Calculated properties

We ran r²SCAN on a (110)-oriented Hf₄ZrC₄ surface [I4/m] (a half-occupied layer of Zr termination above HfC) and found that its surface energy is 2.6 J/m2.
When a (110)-oriented HfTaC₂ surface [P4/mmm] (HfTaC₂ termination above HfTaC₂) is calculated with r²SCAN, the vacuum work function is 3.4 eV.
We ran r²SCAN+rVV10 with HSE06 band edges on V(Te) in CdZn₂Te₃ [Cc] (4a site (0.13, 0.26, 0.87), most favorable growth conditions for the defect) (remark: further charges may be stable) and found that its E_form (EF at midgap) is 2.13 eV.
When the (V(O)–Hᵢ) defect complex in hafnon (hafnium silicate) is calculated with HSE06, the metastable charge-state transition level (3+/2+) referenced to the VBM is 4.22 eV, the metastable charge-state transition level (3+/2+) under the CBM is 3.02 eV, the metastable charge-state transition level (0/-) referenced to the VBM is 5.13 eV and the metastable charge-state transition level (0/-) under the CBM is 2.11 eV.
When Teᵢ in In₂TeSe₄ [I4/m] (under the most favorable growth conditions for the defect) is calculated with r²SCAN+rVV10 with HSE06 band edges, the formation energy at the VBM for charge state +4 is -1.85 eV, the formation energy at the VBM for charge state +3 is -1.37 eV, the formation energy at the VBM for charge state +1 is 1.01 eV, the formation energy at the VBM for charge state 0 is 1.91 eV, the formation energy at the VBM for charge state -1 is 3.96 eV and the formation energy at the VBM for charge state -2 is 5.17 eV.
When a (011)-oriented Sr₃Ga₄ surface [Immm] (Sr termination above Ga) is calculated with r²SCAN, the vacuum work function is 2.8 eV.
We ran r²SCAN on the (0001) surface of BaMgAu2Zn2 [P-3m1] (ending in half a plane of Ba over AuZn) and found that its outward displacement of the outermost Ba atoms relative to the slab centre is -0.34 Å.
When the (In(Zn)–V(Zn)) defect complex in zinc blende ZnSe is calculated with HSE06 (remark: the host may rearrange around In_Zn–v_Zn(+1)), the charge-state transition level (+/0) referenced to the VBM is 0.30 eV and the charge-state transition level (+/0) under the CBM is 2.12 eV.